## SnCdTe2 (#166), neutral V_Sn, 28-atom cell
DFT (PBEsol) results
density of states within about 0.4 eV of the Fermi energy: 0.285 states/eV per atom

## SnGe (P-3m1), Sb substituting for Ge, 1 in 18
r2SCAN meta-GGA results
substitution energy E_sub: 0.1 eV

## TiAl2(100) surface (#65), 3.9 Å film
r2SCAN meta-GGA results
density of states within about 0.2 eV of the Fermi energy: 0.666 states/eV per atom

## Nb4N3 (Fmmm)
PET-OMAD-S (machine-learned potential) results
V/N: 12 A^3/atom

## TiMoN2 (#156), O_N (site 2 of 4), 6.25% O
DFT (PBE) results
remark: doubtful
net spin magnetisation per cell: 0.992 μB
maximum spin magnetic moment on a single atom: 0.124 μB

## 4H-Ag(0001) surface, 11.8 Å film
PW91 results
density of states within about 0.2 eV of the Fermi energy: 0.277 states/eV per atom

## HfPtS2Se2 (Pm), sheet, 2 layers
HSE06@PBE results
remark: doubtful
ionization potential: 6.3 eV

## Al3GaN4 (#221)
DFT (PBEsol) results
average electronic part of the relative permittivity: 5.788
n_∞ (orientational average): 2.406
Δn (n_e − n_o): 0.000

## tetragonal GeO2(001) surface, 7.2 Å film
SevenNet-l3i5 (machine-learned potential) results
surface energy γ: 1.9 J/m²

## BaSrBi(010) surface (#44), 10.6 Å film
DFT (PBE) results
surface energy γ: 0.4 J/m²

## TiPI (#156)
DFT-LDA results
theoretical max. energy gap near E_F: 0.695 eV
theoretical occupied-unoccupied gap: 0.695 eV

## Sb2Se2Te (R-3m), sheet, 1 layer
PBE+D3(BJ) results
CBM depth below vacuum: 4.6 eV

## zinc-blende AlP (#216), Zn_Al, 1 in 16
DFT (PBEsol) results
unit-cell parameter a: 5.466 angstrom
doped-site bond distance d_avg, averaged over the 4 nearest neighbours: 2.353 angstrom
relative change in mean atomic volume: -0.268 %

## In2SeS (R3m), sheet, 1 layer
PBE+D3(BJ) results
remark: doubtful
ionization potential: 6.3 eV

## GeSi2(11-20) surface (#156), 5.9 Å film, hydrogen-capped
DFT-LDA results
remark: doubtful: it includes the strain energy of another functional's geometry
γ (relative to bulk and molecular H2): 0.145 J/m²

## Hg2SeTe (#160), Cu_Hg (next to 3 Se and 1 Te), 1 in 14
PBE+D3 results
remark: doubtful: it includes the strain energy of another functional's geometry
substitution energy E_sub: 0.4 eV

## HfB2, slab cut parallel to the (11-20) plane, about 8 Å thick
r2SCAN meta-GGA results
vacuum work function: 4.3 eV

## In4GaAlN6 (#156)
PET-OMat-S (machine-learned potential) results
arithmetic mean of the Voigt and Reuss shear moduli: 66.08 GPa
Young's modulus (Voigt–Reuss–Hill average): 170.1 GPa
elastic stiffness c11: 221.1 GPa
elastic stiffness c12: 89.20 GPa
elastic stiffness c13: 78.95 GPa
elastic stiffness c33: 265.0 GPa

## SiSn (#1), neutral Sn_i, 24-atom cell, Si-rich
TPSS results
remark: doubtful: it includes the strain energy of another functional's geometry
formation energy E_f: 1.4 eV

## Hg5S3Se2(11-20) surface (#160), 8.5 Å film
DFT (PBEsol) results
CBM depth below vacuum: 4.7 eV

## BaSrF4 (#166)
PET-MAD-S 1.6 (machine-learned potential) results
arithmetic mean of the Voigt and Reuss shear moduli: 30.84 GPa
Young's modulus (Voigt–Reuss–Hill average): 80.07 GPa
elastic stiffness c11: 104.9 GPa
elastic stiffness c12: 46.93 GPa
elastic stiffness c13: 45.14 GPa
elastic stiffness c33: 111.0 GPa

## CrPt3Se8 (#10), nanosheet, 1 layer
rev-vdW-DF2 results
density of states within about 0.2 eV of the Fermi energy: 0.479 states/eV per atom
near-E_F spin polarization: 45.80 %
maximum spin magnetic moment on a single atom: 2.725 μB

## CuAl2-type Fe2B(101) surface, 4.8 Å film
DFT (PBEsol) results
density of states within about 0.2 eV of the Fermi energy: 0.833 states/eV per atom
near-E_F spin polarization: -44.30 %
maximum spin magnetic moment on a single atom: 2.379 μB

## Al3Sn (I4/mmm), (100) surface, 8.5 Å film
revPBE+SOC results
vacuum work function: 4.2 eV